Computed values

Compound & System & Functional & Remark & Energy of the heaped or upright form less the flat-lying form [eV] \\
\hline
Au_6 on TiN(111):NH, with NH in all sites of the next N layer & unreacted with the surface & RPBE & the same calculation in r2SCAN+rVV10 missed its lab check; a larger cell may hold a lower, longer shape; an idealized termination & 0.24 \\
a 4-atom Au cluster on monolayer h-BN & unreacted with the surface & RPA@PBEsol//r²SCAN+rVV10 & the flat form may be barely stable, or a saddle; not checked against measurements; its convergence wasn't tested & -0.48 \\
a 2-atom Pt cluster on W(110) & unreacted with the surface & RPBE & the same calculation in r2SCAN+rVV10 missed its lab check & 3.30 \\
a 4-atom In cluster on Si(111), with one H on each top Si atom & unreacted with the surface & HSE06+D3(BJ)//r²SCAN+rVV10 & the same calculation in r2SCAN+rVV10 missed its lab check; a larger cell may hold a lower, longer shape; rests on an intact structure that is metastable against reacting with the surface; the program warned about an electronic state & 0.25 \\
Pt_5 cluster adsorbed on Mo(110) & unreacted with the surface & GGA-PBEsol & the same calculation in r2SCAN+rVV10 missed its lab check & 2.24 \\
supported In_4 cluster on bare m-HfO$_2$($\bar{1}$11) & unreacted with the surface & HSE06+D3(BJ)//r²SCAN+rVV10 & the same calculation in r2SCAN+rVV10 missed its lab check & 0.37 \\
supported Ti_6 cluster on a single layer of MoS$_2$ & unreacted with the surface & r²SCAN+rVV10 & this method missed its lab check; rests on an intact structure that is metastable against reacting with the surface & 0.16 \\
Ni_2 cluster adsorbed on the α-cristobalite SiO$_2$(101) surface at a coverage of 4.9 single silanols/nm² & unreacted with the surface & r²SCAN+rVV10 & this method missed its lab check; may include a change of the surface itself; rests on an intact structure that is metastable against reacting with the surface & -0.09 \\
a 6-atom Al cluster on bare θ-TaN(0001), ending in Ta & unreacted with the surface & RPBE & the same calculation in r2SCAN+rVV10 missed its lab check & 1.61 \\
4-atom Rh cluster on the bare TiC(100) surface & unreacted with the surface & RPBE & the same calculation in r2SCAN+rVV10 missed its lab check; rests on an intact structure that is metastable against reacting with the surface & 1.18 \\
Pt_2 cluster adsorbed on Cu(100) & unreacted with the surface & GGA-PBEsol & the same calculation in r2SCAN+rVV10 missed its lab check & 2.85 \\
supported Bi_2 cluster on a single layer of WSe$_2$ & unreacted with the surface & GGA-PBEsol & the same calculation in r2SCAN+rVV10 missed its lab check & 0.05 \\